Simulation summary

[CCSD(T)//ωB97X-D3(BJ)] gas-phase dissociative ionization e⁻ + GeEtCl2 → GeEtCl + Cl⁺ + 2 e⁻ (remark: not checked against measurements): thermochemical threshold at 0 K = 15.53 eV
[r²SCAN-D4//ωB97X-D3(BJ)] gas-phase dissociative ionization e⁻ + Mo(NtBu)2Br2 → Mo(NtBu)Br2⁺ + NtBu + 2 e⁻ (remark: not checked against measurements; the double hybrid and the other functionals disagree): thermochemical threshold at 0 K = 12.00 eV